Task: estimate the r2SCAN on r2SCAN+rVV10 geometries result for a free-standing (010) film of 6 cation layers cut from polar orthorhombic (Pca21) Hf0.5Zr0.5O2 (polar axis c, Hf and Zr in alternate planes, with 1 HCl taken up on each face per 27 Å² cell) (remark: not checked against measurements; the bare film is only metastable).
Answer: adsorption energy per HCl relative to the bare film (negative if favorable) -2.026 eV

Task: estimate the r2SCAN+rVV10 result for a free-standing (0001) film of 6 cation layers cut from wurtzite (P63mc) ZnO (2×2 cell, with 3 × (Cl⁻ added on the positive face and H⁺ added on the negative face) per 36 Å² cell) (remark: not checked against measurements; unsure, as the film's gap is nearly or fully closed in r2SCAN+rVV10; includes the effect of the field from its faces' net charge; the bare film is only metastable).
Answer: ΔE_rxn per pair of charges added to the faces (clean-slab reference, HCl consumed, exothermic if negative) -2.292 eV

Q: What does PBEsol on r2SCAN+rVV10 geometries give for free-standing wz-AlN(0001) (bulk space group P6_3mc, thickness of 7 cation layers) (2×2 cell, adsorbates: OH⁻ (positive face) and H⁺ (negative face), coverage 3 per 33 Å² on each face) (remark: not checked against measurements; the bare film is only metastable)?
A: The ΔE_rxn per pair of charges added to the faces (clean-slab reference, H2O consumed, exothermic if negative) is -5.219 eV.

Task: estimate the r2SCAN on r2SCAN+rVV10 geometries result for a free-standing (100) slab of antipolar orthorhombic (Pbca) HfO2 with 6 cation layers (reference cell for hkl: 10.0 × 5.2 × 5.0 Å, adsorbate loading per face: 1 HF per 26 Å²) (remark: not checked against measurements; the bare film is only metastable).
Answer: adsorption energy per HF relative to the bare film (negative if favorable) -2.483 eV

Q: What does r2SCAN+rVV10 give for a free-standing θ-Al2O3(001) slab (C2/m) with 6 cation layers (hkl for a 11.8 × 2.9 × 5.6 Å cell, 2×1 in-plane cell, +2 HF per face per 34 Å²) (remark: not checked against measurements)?
A: The adsorption energy per HF relative to the bare film (negative if favorable) is -3.185 eV.

Task: estimate the one-shot HSE06 on r2SCAN+rVV10 orbitals and geometries result for a freestanding ZrO2 membrane with (011) faces and 8 cation layers, derived from the polar oIII polymorph (Pca2_1) (2 adsorbed H2O per face in a 38 Å² cell, negative face given 1 H⁺ taken from the positive face, polar direction c) (remark: not checked against measurements; the bare film is only metastable).
Answer: ΔE per cell for H2O uptake by the bare film (ΔE < 0 is favorable) -6.189 eV

Task: estimate the r2SCAN on r2SCAN+rVV10 geometries result for a free-standing (10-10) film of 4 cation layers cut from hexagonal (P-3m1) La2O3 (indexed on a 3.9 × 3.9 × 6.1 Å cell, 2×1 cell, with 2 HF taken up on each face per 48 Å² cell) (remark: not checked against measurements; the bare film is only metastable).
Answer: adsorption energy per HF relative to the bare film (negative if favorable) -2.966 eV